Relaxed structures from a DFT study of a neutral S atom on Si's site in clean Si(001)-2×1, strained by −1.5% in its plane

They can include metastable forms and reference structures, such as a clean host or a free molecule. Learned potentials proposed many of the starting structures, and made any amorphous part.

A slab (H32SSi223), relaxed in r2SCAN+rVV10 with the first 64 atoms held:
256
Lattice="15.1441 0 0 0 15.1441 0 0 0 32.5" pbc="T T F"
H 1.122 1.893 6
H 2.664 1.893 6
H 4.908 1.893 6
H 6.45 1.893 6
H 8.694 1.893 6
H 10.236 1.893 6
H 12.48 1.893 6
H 14.022 1.893 6
H 1.122 5.679 6
H 2.664 5.679 6
H 4.908 5.679 6
H 6.45 5.679 6
H 8.694 5.679 6
H 10.236 5.679 6
H 12.48 5.679 6
H 14.022 5.679 6
H 1.122 9.465 6
H 2.664 9.465 6
H 4.908 9.465 6
H 6.45 9.465 6
H 8.694 9.465 6
H 10.236 9.465 6
H 12.48 9.465 6
H 14.022 9.465 6
H 1.122 13.251 6
H 2.664 13.251 6
H 4.908 13.251 6
H 6.45 13.251 6
H 8.694 13.251 6
H 10.236 13.251 6
H 12.48 13.251 6
H 14.022 13.251 6
Si 0 1.893 6.98
Si 3.786 1.893 6.98
Si 7.572 1.893 6.98
Si 11.358 1.893 6.98
Si 0 5.679 6.98
Si 3.786 5.679 6.98
Si 7.572 5.679 6.98
Si 11.358 5.679 6.98
Si 0 9.465 6.98
Si 3.786 9.465 6.98
Si 7.572 9.465 6.98
Si 11.358 9.465 6.98
Si 0 13.251 6.98
Si 3.786 13.251 6.98
Si 7.572 13.251 6.98
Si 11.358 13.251 6.98
Si 0 0 8.354
Si 3.786 0 8.354
Si 7.572 0 8.354
Si 11.358 0 8.354
Si 0 3.786 8.354
Si 3.786 3.786 8.354
Si 7.572 3.786 8.354
Si 11.358 3.786 8.354
Si 0 7.572 8.354
Si 3.786 7.572 8.354
Si 7.572 7.572 8.354
Si 11.358 7.572 8.354
Si 0 11.358 8.354
Si 3.786 11.358 8.354
Si 7.572 11.358 8.354
Si 11.358 11.358 8.354
Si 1.893 -0.001 9.724
Si 5.679 0 9.729
Si 9.465 -0.001 9.722
Si 13.251 0 9.729
Si 1.893 3.785 9.723
Si 5.679 3.785 9.729
Si 9.465 3.785 9.722
Si 13.251 3.786 9.729
Si 1.893 7.573 9.723
Si 5.679 7.572 9.729
Si 9.465 7.573 9.722
Si 13.251 7.573 9.729
Si 1.893 11.359 9.724
Si 5.679 11.358 9.729
Si 9.465 11.359 9.722
Si 13.251 11.359 9.729
Si 1.893 1.891 11.094
Si 5.679 1.892 11.106
Si 9.465 1.892 11.092
Si 13.25 1.893 11.105
Si 1.893 5.679 11.093
Si 5.679 5.679 11.105
Si 9.465 5.679 11.091
Si 13.251 5.679 11.105
Si 1.893 9.467 11.094
Si 5.68 9.466 11.105
Si 9.465 9.466 11.092
Si 13.251 9.466 11.106
Si 1.893 13.251 11.097
Si 5.68 13.251 11.106
Si 9.465 13.251 11.093
Si 13.251 13.251 11.106
Si 0.006 1.891 12.473
Si 3.779 1.89 12.474
Si 7.58 1.89 12.473
Si 11.35 1.891 12.473
Si 0.007 5.68 12.473
Si 3.779 5.679 12.473
Si 7.58 5.678 12.471
Si 11.35 5.68 12.471
Si 0.007 9.468 12.474
Si 3.78 9.467 12.473
Si 7.58 9.467 12.473
Si 11.35 9.468 12.473
Si 3.781 13.25 12.476
Si 0.004 13.253 12.476
Si 7.58 13.251 12.474
Si 11.35 13.252 12.474
Si 7.588 -0.002 13.849
Si 11.348 -0.001 13.85
Si 0.01 3.785 13.844
Si 3.772 3.784 13.846
Si 7.58 3.784 13.844
Si 11.342 3.786 13.844
Si 0.014 7.574 13.846
Si 3.776 7.573 13.844
Si 7.588 7.572 13.844
Si 11.35 7.574 13.844
Si 0.008 11.36 13.85
Si 7.583 11.359 13.85
Si 11.343 11.36 13.849
Si 3.778 15.142 13.85
Si 0.008 0.001 13.852
Si 3.778 11.357 13.852
Si 13.247 0.001 15.208
Si 1.889 3.784 15.243
Si 5.677 3.781 15.196
Si 9.46 3.782 15.243
Si 13.246 3.784 15.192
Si 1.896 7.574 15.243
Si 5.684 7.574 15.192
Si 9.47 7.576 15.243
Si 13.253 7.577 15.196
Si 1.892 11.361 15.243
Si 5.684 11.357 15.207
Si 9.462 11.363 15.249
Si 13.245 11.363 15.201
Si 1.894 15.141 15.243
Si 5.686 15.139 15.2
Si 9.468 15.139 15.249
Si 1.889 1.889 16.625
Si 5.678 1.889 16.563
Si 9.462 1.891 16.63
Si 13.242 1.9 16.568
Si 1.893 5.679 16.622
Si 5.674 5.68 16.552
Si 9.465 5.679 16.621
Si 13.256 5.678 16.552
Si 1.896 9.469 16.625
Si 5.688 9.458 16.568
Si 9.468 9.467 16.63
Si 13.252 9.469 16.563
Si 1.893 13.251 16.63
Si 5.688 13.251 16.574
Si 9.465 13.251 16.642
Si 13.242 13.251 16.574
Si 3.817 1.886 17.964
Si 7.538 1.875 17.972
Si 11.38 1.892 17.981
Si 15.106 1.888 17.966
Si 3.82 5.678 17.962
Si 7.535 5.682 17.955
Si 11.395 5.676 17.956
Si 15.11 5.68 17.962
Si 3.824 9.47 17.965
Si 7.55 9.466 17.98
Si 11.392 9.483 17.972
Si 15.113 9.472 17.964
Si 15.108 13.248 17.969
Si 3.822 13.254 17.968
Si 7.544 13.251 17.991
Si 11.386 13.251 17.991
Si 3.822 0 19.346
Si 3.849 3.782 19.329
Si 7.502 3.788 19.321
Si 15.108 3.785 19.33
Si 3.822 7.573 19.33
Si 11.428 7.57 19.321
Si 15.081 7.577 19.329
Si 3.864 11.362 19.34
Si 15.108 11.358 19.347
Si 15.066 15.14 19.341
Si 7.51 0 19.374
Si 11.383 0.007 19.362
Si 11.43 3.798 19.353
Si 7.5 7.56 19.353
Si 7.547 11.351 19.362
Si 11.42 11.358 19.374
Si 1.867 -0.001 20.603
Si 9.448 3.734 20.58
Si 1.909 3.785 20.6
Si 1.876 7.574 20.6
Si 9.482 7.624 20.58
Si 1.919 11.36 20.603
Si 9.449 0.022 20.656
Si 9.481 11.336 20.656
Si 5.65 0.001 20.835
Si 5.687 3.776 20.811
Si 13.284 3.767 20.82
Si 5.646 7.591 20.819
Si 13.243 7.582 20.811
Si 5.703 11.366 20.824
Si 13.28 11.358 20.836
Si 13.227 15.136 20.824
S 9.465 5.679 21.78
Si 1.893 5.679 21.947
Si 1.893 1.893 21.951
Si 9.464 1.916 22.042
Si 9.466 9.442 22.042
Si 1.893 9.466 21.951
Si 1.894 13.251 21.955
Si 9.465 13.251 21.988
Si 5.675 1.9 22.241
Si 13.267 1.877 22.235
Si 5.688 5.679 22.19
Si 13.242 5.679 22.19
Si 5.664 9.481 22.234
Si 13.255 9.458 22.241
Si 5.68 13.251 22.245
Si 13.25 13.251 22.247
Si 11.219 5.59 23.439
Si 7.712 5.767 23.438
Si 0.107 1.767 23.506
Si 7.644 1.803 23.539
Si 3.68 2.012 23.5
Si 11.295 1.985 23.511
Si 3.699 5.576 23.497
Si 0.087 5.782 23.497
Si 0.106 9.346 23.5
Si 7.635 9.372 23.51
Si 3.679 9.59 23.506
Si 11.285 9.556 23.538
Si 3.685 13.142 23.503
Si 11.263 13.14 23.51
Si 0.102 13.361 23.503
Si 7.666 13.362 23.51
Si 2.803 0.003 24.246
Si 0.979 3.778 24.239
Si 8.58 3.778 24.223
Si 2.806 7.58 24.239
Si 10.353 7.579 24.224
Si 0.988 11.355 24.243
Si 8.532 11.359 24.237
Si 10.395 15.143 24.236
Si 10.8 3.837 24.926
Si 8.132 7.52 24.925
Si 8.19 0.004 24.971
Si 3.194 3.796 24.99
Si 0.591 7.562 24.991
Si 3.198 11.366 25.004
Si 10.737 11.354 24.97
Si 0.592 15.136 25.004

A slab (H32SSi223), relaxed in r2SCAN+rVV10 with the first 64 atoms held:
256
Lattice="15.1441 0 0 0 15.1441 0 0 0 32.5" pbc="T T F"
H 1.122 1.893 6
H 2.664 1.893 6
H 4.908 1.893 6
H 6.45 1.893 6
H 8.694 1.893 6
H 10.236 1.893 6
H 12.48 1.893 6
H 14.022 1.893 6
H 1.122 5.679 6
H 2.664 5.679 6
H 4.908 5.679 6
H 6.45 5.679 6
H 8.694 5.679 6
H 10.236 5.679 6
H 12.48 5.679 6
H 14.022 5.679 6
H 1.122 9.465 6
H 2.664 9.465 6
H 4.908 9.465 6
H 6.45 9.465 6
H 8.694 9.465 6
H 10.236 9.465 6
H 12.48 9.465 6
H 14.022 9.465 6
H 1.122 13.251 6
H 2.664 13.251 6
H 4.908 13.251 6
H 6.45 13.251 6
H 8.694 13.251 6
H 10.236 13.251 6
H 12.48 13.251 6
H 14.022 13.251 6
Si 0 1.893 6.98
Si 3.786 1.893 6.98
Si 7.572 1.893 6.98
Si 11.358 1.893 6.98
Si 0 5.679 6.98
Si 3.786 5.679 6.98
Si 7.572 5.679 6.98
Si 11.358 5.679 6.98
Si 0 9.465 6.98
Si 3.786 9.465 6.98
Si 7.572 9.465 6.98
Si 11.358 9.465 6.98
Si 0 13.251 6.98
Si 3.786 13.251 6.98
Si 7.572 13.251 6.98
Si 11.358 13.251 6.98
Si 0 0 8.354
Si 3.786 0 8.354
Si 7.572 0 8.354
Si 11.358 0 8.354
Si 0 3.786 8.354
Si 3.786 3.786 8.354
Si 7.572 3.786 8.354
Si 11.358 3.786 8.354
Si 0 7.572 8.354
Si 3.786 7.572 8.354
Si 7.572 7.572 8.354
Si 11.358 7.572 8.354
Si 0 11.358 8.354
Si 3.786 11.358 8.354
Si 7.572 11.358 8.354
Si 11.358 11.358 8.354
Si 5.679 -0.001 9.73
Si 9.465 -0.001 9.722
Si 13.251 -0.001 9.73
Si 1.893 3.785 9.722
Si 5.679 3.785 9.73
Si 9.465 3.785 9.722
Si 13.251 3.786 9.729
Si 1.893 7.573 9.722
Si 5.679 7.572 9.729
Si 9.465 7.573 9.722
Si 13.251 7.573 9.73
Si 1.893 11.36 9.723
Si 5.679 11.359 9.73
Si 9.465 11.359 9.722
Si 13.251 11.359 9.73
Si 1.893 15.142 9.723
Si 1.893 1.891 11.092
Si 5.678 1.892 11.106
Si 9.465 1.892 11.092
Si 13.251 1.893 11.106
Si 1.893 5.679 11.092
Si 5.678 5.679 11.105
Si 9.465 5.679 11.091
Si 13.252 5.679 11.105
Si 1.893 9.467 11.092
Si 5.679 9.466 11.106
Si 9.465 9.466 11.092
Si 13.252 9.466 11.106
Si 1.893 13.251 11.098
Si 5.679 13.251 11.107
Si 9.465 13.251 11.094
Si 13.251 13.251 11.107
Si 0.008 1.89 12.472
Si 3.777 1.891 12.473
Si 7.58 1.891 12.472
Si 11.35 1.891 12.472
Si 0.008 5.679 12.472
Si 3.778 5.679 12.472
Si 7.58 5.679 12.471
Si 11.35 5.68 12.471
Si 0.009 9.467 12.473
Si 3.778 9.468 12.472
Si 7.58 9.467 12.472
Si 11.35 9.467 12.472
Si 0.006 13.252 12.478
Si 3.78 13.251 12.478
Si 7.58 13.251 12.475
Si 11.351 13.252 12.475
Si 7.588 0 13.849
Si 0.012 3.784 13.844
Si 3.767 3.785 13.845
Si 7.58 3.785 13.844
Si 11.342 3.786 13.844
Si 0.019 7.573 13.845
Si 3.774 7.574 13.844
Si 7.589 7.572 13.844
Si 11.351 7.573 13.844
Si 7.581 11.358 13.85
Si 11.342 11.359 13.849
Si 0.012 0.001 13.852
Si 3.777 0 13.851
Si 11.349 0 13.85
Si 0.009 11.358 13.851
Si 3.774 11.357 13.852
Si 1.895 -0.001 15.249
Si 5.685 0 15.2
Si 13.251 0.001 15.204
Si 1.889 3.784 15.247
Si 5.673 3.783 15.192
Si 9.46 3.783 15.242
Si 13.248 3.782 15.189
Si 1.897 7.574 15.247
Si 5.682 7.576 15.189
Si 9.47 7.575 15.242
Si 13.258 7.575 15.192
Si 1.891 11.36 15.249
Si 5.679 11.357 15.205
Si 9.461 11.361 15.25
Si 13.245 11.358 15.2
Si 9.469 15.141 15.25
Si 5.668 5.681 16.546
Si 13.262 5.677 16.546
Si 1.891 1.891 16.632
Si 5.678 1.895 16.563
Si 9.462 1.893 16.631
Si 13.246 1.9 16.566
Si 1.893 5.679 16.63
Si 9.465 5.679 16.621
Si 1.895 9.467 16.632
Si 5.684 9.458 16.566
Si 9.468 9.465 16.631
Si 13.253 9.463 16.563
Si 13.248 13.249 16.566
Si 1.893 13.251 16.635
Si 5.682 13.253 16.566
Si 9.465 13.251 16.639
Si 7.527 5.682 17.947
Si 11.403 5.676 17.947
Si 3.821 1.891 17.971
Si 7.537 1.886 17.974
Si 11.385 1.891 17.978
Si 15.105 1.891 17.972
Si 3.822 5.679 17.969
Si 15.108 5.679 17.969
Si 3.825 9.467 17.972
Si 7.545 9.467 17.978
Si 11.393 9.472 17.974
Si 15.11 9.467 17.971
Si 11.394 13.247 17.979
Si 15.106 13.247 17.972
Si 3.824 13.256 17.972
Si 7.536 13.255 17.979
Si 3.861 3.785 19.34
Si 7.505 3.8 19.328
Si 11.451 3.802 19.343
Si 15.109 3.786 19.342
Si 3.821 7.572 19.342
Si 7.479 7.556 19.343
Si 11.426 7.558 19.328
Si 15.069 7.573 19.34
Si 3.867 11.362 19.343
Si 15.063 15.14 19.343
Si 3.826 0.002 19.352
Si 7.497 0.003 19.36
Si 11.39 -0.001 19.35
Si 7.54 11.359 19.35
Si 11.433 11.355 19.36
Si 15.104 11.356 19.352
Si 1.866 0.001 20.601
Si 9.445 0.03 20.618
Si 1.918 3.787 20.605
Si 9.472 3.774 20.558
Si 1.868 7.571 20.605
Si 9.458 7.584 20.558
Si 9.485 11.328 20.619
Si 1.92 11.358 20.601
Si 5.654 0.008 20.843
Si 5.695 3.781 20.831
Si 13.285 3.777 20.835
Si 5.645 7.581 20.835
Si 13.235 7.577 20.831
Si 13.276 11.35 20.843
Si 5.706 11.365 20.827
Si 13.225 15.137 20.827
S 9.465 5.679 21.804
Si 1.892 1.893 21.954
Si 9.449 1.925 21.997
Si 1.893 5.679 21.959
Si 9.482 9.433 21.997
Si 1.893 9.466 21.954
Si 1.893 13.251 21.951
Si 9.465 13.251 21.958
Si 13.248 1.88 22.242
Si 5.707 5.68 22.226
Si 13.223 5.678 22.226
Si 5.682 9.478 22.242
Si 13.244 13.249 22.248
Si 5.686 13.253 22.248
Si 5.694 1.9 22.263
Si 13.236 9.458 22.262
Si 0.099 1.773 23.505
Si 7.688 1.854 23.53
Si 3.685 2.013 23.505
Si 11.262 2.007 23.505
Si 3.704 5.571 23.506
Si 11.22 5.592 23.518
Si 0.081 5.787 23.506
Si 7.709 5.767 23.519
Si 0.1 9.345 23.505
Si 7.669 9.351 23.505
Si 11.242 9.504 23.53
Si 3.687 9.585 23.504
Si 3.685 13.143 23.502
Si 11.25 13.139 23.511
Si 0.1 13.359 23.502
Si 7.68 13.363 23.511
Si 2.794 0.005 24.243
Si 10.368 0.006 24.25
Si 0.978 3.783 24.244
Si 2.807 7.575 24.244
Si 0.991 11.353 24.243
Si 8.563 11.353 24.249
Si 8.43 3.82 24.543
Si 10.5 7.538 24.543
Si 10.772 3.822 24.941
Si 8.158 7.537 24.941
Si 8.161 0.023 24.961
Si 3.193 3.792 24.998
Si 0.593 7.565 24.998
Si 10.77 11.335 24.961
Si 3.202 11.364 25.001
Si 0.583 15.138 25.001

A slab (H32SSi223), relaxed in r2SCAN+rVV10 with the first 64 atoms held:
256
Lattice="15.1441 0 0 0 15.1441 0 0 0 32.5" pbc="T T F"
H 1.122 1.893 6
H 2.664 1.893 6
H 4.908 1.893 6
H 6.45 1.893 6
H 8.694 1.893 6
H 10.236 1.893 6
H 12.48 1.893 6
H 14.022 1.893 6
H 1.122 5.679 6
H 2.664 5.679 6
H 4.908 5.679 6
H 6.45 5.679 6
H 8.694 5.679 6
H 10.236 5.679 6
H 12.48 5.679 6
H 14.022 5.679 6
H 1.122 9.465 6
H 2.664 9.465 6
H 4.908 9.465 6
H 6.45 9.465 6
H 8.694 9.465 6
H 10.236 9.465 6
H 12.48 9.465 6
H 14.022 9.465 6
H 1.122 13.251 6
H 2.664 13.251 6
H 4.908 13.251 6
H 6.45 13.251 6
H 8.694 13.251 6
H 10.236 13.251 6
H 12.48 13.251 6
H 14.022 13.251 6
Si 0 1.893 6.98
Si 3.786 1.893 6.98
Si 7.572 1.893 6.98
Si 11.358 1.893 6.98
Si 0 5.679 6.98
Si 3.786 5.679 6.98
Si 7.572 5.679 6.98
Si 11.358 5.679 6.98
Si 0 9.465 6.98
Si 3.786 9.465 6.98
Si 7.572 9.465 6.98
Si 11.358 9.465 6.98
Si 0 13.251 6.98
Si 3.786 13.251 6.98
Si 7.572 13.251 6.98
Si 11.358 13.251 6.98
Si 0 0 8.354
Si 3.786 0 8.354
Si 7.572 0 8.354
Si 11.358 0 8.354
Si 0 3.786 8.354
Si 3.786 3.786 8.354
Si 7.572 3.786 8.354
Si 11.358 3.786 8.354
Si 0 7.572 8.354
Si 3.786 7.572 8.354
Si 7.572 7.572 8.354
Si 11.358 7.572 8.354
Si 0 11.358 8.354
Si 3.786 11.358 8.354
Si 7.572 11.358 8.354
Si 11.358 11.358 8.354
Si 1.893 -0.001 9.723
Si 5.679 0 9.729
Si 9.465 -0.001 9.722
Si 13.251 0 9.729
Si 1.893 3.785 9.723
Si 5.679 3.786 9.729
Si 9.465 3.786 9.722
Si 13.251 3.785 9.729
Si 1.893 7.573 9.724
Si 5.679 7.573 9.729
Si 9.465 7.573 9.722
Si 13.251 7.572 9.729
Si 1.893 11.359 9.723
Si 5.679 11.359 9.729
Si 9.465 11.359 9.722
Si 13.251 11.358 9.729
Si 1.893 1.891 11.094
Si 5.68 1.893 11.105
Si 9.465 1.892 11.092
Si 13.251 1.892 11.106
Si 1.893 5.679 11.093
Si 5.679 5.679 11.105
Si 9.465 5.679 11.091
Si 13.251 5.679 11.105
Si 1.893 9.467 11.094
Si 5.679 9.466 11.105
Si 9.465 9.466 11.092
Si 13.25 9.466 11.105
Si 1.893 13.251 11.097
Si 5.68 13.251 11.106
Si 9.465 13.251 11.093
Si 13.251 13.251 11.106
Si 0.007 1.89 12.474
Si 3.78 1.891 12.474
Si 7.581 1.891 12.473
Si 11.35 1.891 12.472
Si 0.007 5.678 12.473
Si 3.779 5.68 12.473
Si 7.58 5.679 12.471
Si 11.35 5.679 12.471
Si 0.006 9.467 12.474
Si 3.779 9.468 12.474
Si 7.58 9.467 12.472
Si 11.35 9.467 12.473
Si 0.004 13.249 12.476
Si 3.782 13.253 12.476
Si 7.58 13.251 12.473
Si 11.35 13.251 12.474
Si 7.583 -0.001 13.849
Si 11.342 -0.001 13.849
Si 0.015 3.784 13.846
Si 3.777 3.785 13.845
Si 7.588 3.785 13.844
Si 11.35 3.785 13.844
Si 0.01 7.573 13.845
Si 3.772 7.574 13.846
Si 7.58 7.573 13.844
Si 11.342 7.573 13.844
Si 7.587 11.359 13.849
Si 11.347 11.359 13.849
Si 3.778 0.001 13.852
Si 0.008 11.357 13.853
Si 3.778 11.361 13.85
Si 0.008 15.141 13.85
Si 5.684 0.001 15.207
Si 1.897 3.784 15.243
Si 5.684 3.784 15.192
Si 9.47 3.782 15.243
Si 13.253 3.781 15.196
Si 1.889 7.575 15.243
Si 5.677 7.577 15.196
Si 9.46 7.576 15.243
Si 13.246 7.574 15.192
Si 1.894 11.361 15.243
Si 5.686 11.363 15.201
Si 9.468 11.363 15.249
Si 13.246 11.357 15.207
Si 1.892 15.141 15.243
Si 9.462 15.14 15.249
Si 13.245 15.139 15.2
Si 1.897 1.889 16.625
Si 5.688 1.9 16.569
Si 9.468 1.891 16.629
Si 13.252 1.889 16.563
Si 1.893 5.679 16.623
Si 5.674 5.678 16.551
Si 9.465 5.679 16.621
Si 13.256 5.68 16.551
Si 1.89 9.469 16.625
Si 5.678 9.469 16.563
Si 9.462 9.467 16.629
Si 13.242 9.458 16.568
Si 1.893 13.251 16.631
Si 5.688 13.251 16.574
Si 9.465 13.251 16.642
Si 13.242 13.251 16.573
Si 3.824 1.888 17.966
Si 7.55 1.892 17.981
Si 11.391 1.874 17.971
Si 15.114 1.885 17.963
Si 3.821 5.68 17.962
Si 7.534 5.676 17.955
Si 11.396 5.682 17.954
Si 15.11 5.678 17.962
Si 3.817 9.473 17.964
Si 7.539 9.484 17.972
Si 11.379 9.466 17.981
Si 15.106 9.47 17.965
Si 3.823 13.249 17.969
Si 7.544 13.251 17.991
Si 11.386 13.251 17.99
Si 15.108 13.254 17.968
Si 15.109 -0.001 19.346
Si 3.821 3.785 19.331
Si 11.428 3.788 19.319
Si 15.082 3.781 19.328
Si 3.849 7.578 19.329
Si 7.501 7.57 19.32
Si 15.11 7.572 19.33
Si 3.823 11.359 19.347
Si 15.067 11.362 19.34
Si 3.863 15.14 19.342
Si 7.546 0.006 19.363
Si 11.42 -0.001 19.374
Si 7.498 3.799 19.352
Si 11.432 7.559 19.351
Si 7.509 11.359 19.375
Si 11.383 11.352 19.363
Si 9.481 3.733 20.577
Si 1.876 3.786 20.602
Si 1.911 7.573 20.602
Si 9.449 7.623 20.576
Si 1.868 11.361 20.603
Si 1.918 15.142 20.604
Si 9.481 0.02 20.655
Si 9.448 11.337 20.657
Si 13.281 0 20.835
Si 5.645 3.767 20.82
Si 13.244 3.776 20.809
Si 5.686 7.582 20.811
Si 13.285 7.59 20.818
Si 5.65 11.359 20.838
Si 13.228 11.367 20.823
Si 5.702 15.135 20.826
S 9.465 5.678 21.781
Si 1.892 1.893 21.949
Si 1.893 9.467 21.949
Si 9.466 1.915 22.038
Si 1.894 5.679 21.951
Si 9.464 9.44 22.037
Si 1.892 13.251 21.957
Si 9.465 13.251 21.992
Si 5.664 1.876 22.235
Si 13.256 1.901 22.239
Si 5.688 5.679 22.189
Si 13.242 5.679 22.188
Si 5.674 9.459 22.242
Si 13.267 9.481 22.232
Si 13.252 13.251 22.245
Si 5.678 13.252 22.251
Si 7.715 5.588 23.434
Si 11.217 5.769 23.436
Si 3.677 1.772 23.504
Si 11.287 1.804 23.536
Si 0.107 2.009 23.497
Si 7.637 1.981 23.508
Si 0.085 5.571 23.5
Si 3.702 5.788 23.501
Si 3.678 9.352 23.499
Si 11.295 9.374 23.506
Si 0.108 9.587 23.502
Si 7.646 9.554 23.536
Si 0.101 13.137 23.504
Si 7.667 13.14 23.514
Si 3.682 13.364 23.506
Si 11.267 13.364 23.512
Si 0.981 -0.001 24.245
Si 2.809 3.784 24.24
Si 10.35 3.779 24.224
Si 0.977 7.575 24.239
Si 8.579 7.578 24.224
Si 2.795 11.36 24.243
Si 10.402 11.362 24.239
Si 8.538 15.14 24.241
Si 8.13 3.834 24.923
Si 10.8 7.524 24.923
Si 10.745 0.007 24.973
Si 0.593 3.791 24.99
Si 3.192 7.569 24.99
Si 0.585 11.36 25.004
Si 8.196 11.35 24.968
Si 3.191 15.142 25.003
